reaction Rh(MeCp)(chd)* + O* → Rh(chd)* + cyclo[C(CH3)(O)CHCHCHCH]* on Rh(211), chd: 1,3-cyclohexadiene / harmonic transition-state theory on r2SCAN+rVV10//rev-vdW-DF2 (remark: the same calculation in rev-vdW-DF2 missed its lab check on barriers; the barrier may be too low, as DFT didn't follow the whole path; only an estimate, as no saddle converged; the slab's lower magnetic state isn't used) / log₁₀(k1/s⁻¹), forward step, per site with θ = 1 for each adsorbed reactant, T = 200 °C -0.3 / log₁₀(k1/s⁻¹), forward step, per site with θ = 1 for each adsorbed reactant, T = 300 °C 2.0 / log₁₀(k1/s⁻¹), forward step, per site with θ = 1 for each adsorbed reactant, T = 400 °C 3.6 / log10 of the backward rate constant in site⁻¹ s⁻¹ at 300 °C and unit coverages -7.2
w-Al₀.₈₃Sc₀.₁₇N:In with In at 2.08% of cation sites, stress-free, single Al₃₉Sc₈InN₄₈ special quasirandom structure, lowest-barrier path found without constraints for polarization reversal in 48 formula units / HSE06 on r2SCAN+rVV10 geometries / theoretical bandgap energy (at the transition state) 4.4 eV
B substituting for Si at the coincidence interface of Si-terminated CoSi2(111) with β-Si3N4(0001), substituting on the most open Si site, one solute atom per 0.49 nm², matched at 4:1 surface cells, rotated by 0°, Si3N4 strained by -1.2% and -1.2% / DFT-r2SCAN (remark: not checked against measurements; an idealized interface, with no sites tried inside the Si3N4) / E_seg vs. substitutional solute in bulk CoSi₂ (E_seg < 0: segregation favored) -0.16 eV
anatase TiO₂:Ca (1 Ca replacing Ti, 1 O vacancy, 12-formula-unit cell), lowest-energy configuration found, relaxed to zero stress, space group Cm / r2SCAN+rVV10 (remark: not checked against measurements) / theoretical bandgap energy 3.0 eV
amorphous In-Ga-Zn oxide (In:Ga:Zn = 4:2:3), In atom (bonded to 6 O; 3.51 Å from the defect) at interstitial H (charge +1; as a hydroxyl; nearest metals Zn at 2.3 Å, Zn at 2.4 Å, Zn at 2.4 Å, In at 2.5 Å and Ga at 3.0 Å) / DFT-r2SCAN (remark: not checked against measurements; a learned potential made the glass; without the cell's charged background, about 0.2 eV higher per unit of positive charge; with the core hole its sign may differ) / initial-state ΔBE(In 1s) vs. the In mean in the defect-free film -0.31 eV / In 1s binding energy shift in the initial-state approximation, relative to the same atom without the defect 0.00 eV
substrate-free ZrO₂ film 6 cation layers thick, cut parallel to the (1̄11) plane of the monoclinic P21/c crystal, bare, doped with 1 La for Zr and 1 interstitial H per 44 Å² cell, dopants in the middle layers / r2SCAN on r2SCAN+rVV10 geometries (remark: not checked against measurements) / E_sol (from H₂O and hexagonal La₂O₃, releasing m-ZrO₂) 0.817 eV per La / absolute difference in vacuum-level step between the doped and undoped films 0.58 eV
Mg/Zr co-substituted wurtzite AlN with cation-site fractions of 16.7% Mg and 16.7% Zr, (0001) film, equibiaxial strain -3%, one SQS realization, cell contents Al₃₂Mg₈Zr₈N₄₈ / DFT (LDA) (remark: not checked against measurements) / ε⊥^S (static, E ⊥ c) 9.84 / static dielectric constant along c at fixed strain 12.26
Al2O3 (R-3c), corundum-type structure, in tension along [2-1-10], other stresses relaxed / DFT-PBEsol / true tensile stress σ at ε = 1% 3.94 GPa / true tensile stress σ at ε = 2.5% 9.72 GPa / true tensile stress σ at ε = 5% 18.6 GPa / true tensile stress σ at ε = 7.5% 26.5 GPa / true tensile stress σ at ε = 10% 32.6 GPa / true tensile stress σ at ε = 12.5% 37.0 GPa
gaseous CH2ClBr, name: bromochloromethane / B2GP-PLYP-D3(BJ)//ωB97X-D3(BJ) (remark: not checked against measurements; not a one-electron transition, so may not be a spectrum's first strong band) / VDE of the anionic complex of weakly interacting fragments 3.59 eV
amorphous HfO2 with 6.7 OH per nm², reaction O-H* + HfCp2Cl2 → O-Hf(C5H5)2Cl* + HCl (HfCp2Cl2 = dichlorobis(cyclopentadienyl)hafnium) at a full inhibitor layer of butanethiol (bound by BuSH + OH* → C4H9S* + H2O; 3.3 per nm²), less one molecule per cell,, 1.19 nm² cell / rev-vdW-DF2//r2SCAN+rVV10 (remark: not checked against measurements; from a constrained structure, not a true saddle; one patch of a glass that a learned potential made) / ETS relative to the separated reactants -0.57 eV / ETS − EIS, with the adsorbed state as initial state (IS) 0.20 eV / ΔE‡ shift of the TS level by the inhibitor (inhibited − uninhibited, best site on each) -0.22 eV
amorphous TiO₂ surface with an OH density of 4.1 nm⁻², reaction O-H* + MoF6 → O-MoF5* + HF (with that O pulled off the surface in the product's settled form), A = 1.46 nm² per cell / r2SCAN+rVV10 (remark: an unconfirmed saddle; one patch of a glass that a learned potential made) / H–F separation at the saddle point for the bond that forms 0.99 Å / Mo–O separation at the saddle point for the bond that forms 1.75 Å / dTS(O–H) of the bond cleaved in the reaction 1.49 Å / dTS(Mo–F) of the bond cleaved in the reaction 2.48 Å / lower limit on the imaginary-mode wavenumber at the TS 33 cm⁻¹
amorphous WO3 with 4.1 OH per nm² (a model of tungsten's native oxide), reaction O-H* + MoCl5 → O-MoCl4* + HCl at a full inhibitor layer of (dimethylamino)trimethylsilane (bound by SiMe3(NMe2) + H* → SiC3H9* + C2H7N; 2.7 per nm²), less one molecule per cell,, 1.46 nm² cell, gas at 10 Pa / transition-state theory on optB88-vdW//r2SCAN+rVV10 (remark: not checked against measurements; a product has no bond to the surface, and might desorb; a surface atom is drawn up, over an unknown barrier; from a constrained structure, not a true saddle; may be too low, as electrons probably enter the slab's coarsely sampled conduction band; one patch of a glass that a learned potential made; with estimated vibrations) / lg(k_rev/s⁻¹), T = 400 °C 2.7
the first intermediate in the aqueous cleavage of the Si-F bond of Si(OSiH3)3-F (a cluster model of fluorinated SiO2) by water (helped by NH4⁺), 3 further explicit waters, etchant at 1 mol/L, associative path; at this point: adduct / ωB97M-V/SMD//B3LYP-D4 / bond order (Wiberg) of the Si–F linkage to the departing fragment 0.48 / IAO charge on the central Si atom 1.91 e / partial charge on the leaving fluorine from intrinsic atomic orbital analysis -0.61 e
prereaction complex for the ligand exchange MoI₄(g) + SiH₂Cl₂(g) → MoClI₃(g) + SiH₂ClI(g), in the S = 1 spin state / ωB97X-D3(BJ) / molar entropy at 298 K and 1 bar referenced to the isolated reactants -136.2 J/(mol K) / sum of Hirshfeld charges on the atoms of the first reactant 0.02 e / net unpaired spin population on the atoms from the first reactant 2.00
Ta2N (P-31m), Ru migration by the vacancy mechanism, on Ta's site, paired with a vacancy of Ta / RPBE on r2SCAN geometries (remark: not checked against measurements; activation energies built on it missed their lab check) / barrier to migration parallel to the (001) plane 3.26 eV / upper bound on the migration barrier for three-dimensional diffusion 3.42 eV / highest saddle-point energy for solute jumps, relative to the most stable solute–vacancy pair 2.68 eV
clean (0001) surface of ruthenium, C atom (in C14H17Ru; bonded to 3 C and Ru; C-C 1.43 to 1.50 Å, C-Ru 2.17 Å) of the adsorbed product of the step Ru(EtCp)2 → C14H17Ru* + H* (Ru(EtCp)2 dissociates at a C-H bond of an ethyl's CH3), adsorbed at a surface density of 0.99 × 10¹⁴ per cm² / RPBE ΔSCF on r2SCAN+rVV10 geometries (remark: not checked against measurements; the product may have lower forms; the hole is probably overscreened in this small cell; a charge-transfer final state, so the main line may lie higher) / core-level C 1s binding-energy shift (relative to C bonded to 3 C and Ru in gaseous Ru(EtCp)2, after adding the adsorbate-free surface's work function) 0.40 eV